DFT results

Crystal & System & Method & Remark & Vertical photoionization energy (hole release from charge +1) [eV] \\
\hline
monoclinic HfO₂ & yttrium replacing hafnium, M_tot = 2 μ_B at q = +1, M_tot = 1 μ_B at q = 0 & HSE06 & the same atoms are lower as another defect; the host also self-traps holes; such energies were too low in their lab check & 1.52 \\